Simulation summary

With HISS, we obtain for an O vacancy with added N near the interface of monoclinic HfO2(001) on amorphous SiO2 (2.5 Å from interface 1 in m-HfO2) (remark: one site in one model; not checked against measurements) a binding energy (positive if bound) relative to a free N atom (charge +2 before and after) of 1.96 eV, a binding energy (positive if bound) relative to a free N atom (charge +1 before and after) of 3.66 eV, a binding energy (positive if bound) relative to a free N atom (charge 0 before and after) of 5.42 eV, a binding energy (positive if bound) relative to a free N atom (charge -1 before and after) of 9.23 eV, a binding energy (positive if bound) relative to a free N atom (Fermi level at mid-gap of monoclinic HfO2) of 4.92 eV and a binding energy (positive if bound) relative to a free N atom (Fermi level at the CBM of monoclinic HfO2) of 9.01 eV.